At the B2GP-PLYP-D3(BJ)//ωB97X-D3(BJ) level, dissociative ionization of gaseous Ge(O)H2 into Ge(O)H + H⁺ + 2 e⁻ by electron impact (remark: not checked against measurements) shows a thermochemical threshold E_th(0 K) of 16.57 eV.
At the B2GP-PLYP-D3(BJ)//ωB97X-D3(BJ) level, dissociative ionization of gaseous IrF3(OH) into IrF2(OH) + F⁺ + 2 e⁻ by electron impact (remark: not checked against measurements) shows a thermochemical threshold E_th(0 K) of 21.06 eV.
At the B2GP-PLYP-D3(BJ)//ωB97X-D3(BJ) level, the gas-phase dissociative ionization e⁻ + MoO2(NMe2) → MoO(NMe2) + O⁺ + 2 e⁻ (remark: not checked against measurements) shows a thermochemical threshold E_th(0 K) of 20.53 eV.
At the B2GP-PLYP-D3(BJ)//ωB97X-D3(BJ) level, neutral loss of PF3 on electron ionization of gaseous Ru(CO)(PF3) (products: Ru(CO)⁺ + PF3 + 2 e⁻) (remark: not checked against measurements; a ground state's spin is unsure) shows a thermochemical threshold E_th(0 K) of 9.69 eV.
According to ωB97M-V//ωB97X-D3(BJ), the gas-phase dissociative ionization e⁻ + SiMeI → SiI⁺ + CH3 + 2 e⁻ (remark: not checked against measurements) has a thermochemical threshold E_th(0 K) of 10.19 eV.
According to B2GP-PLYP-D3(BJ)//ωB97X-D3(BJ), electron-impact dissociative attachment of RuF2(NH2) gas forming RuF(NH2) and F⁻ (remark: not checked against measurements; a ground state's spin is unsure) has a thermochemical threshold E_th(0 K) of 0.57 eV.
According to PBE0-D3(BJ)//ωB97X-D3(BJ), the SiF2Br⁻ + H dissociation channel of electron attachment to an isolated SiHF2Br molecule (remark: not checked against measurements) has a thermochemical threshold E_th(0 K) of 1.21 eV.
According to PBE0-D3(BJ)//ωB97X-D3(BJ), the gas-phase DI channel e⁻ + WCl5(OH2) → 2e⁻ + WCl4(OH2)⁺ + Cl (remark: not checked against measurements) has a thermochemical threshold E_th(0 K) of 10.36 eV.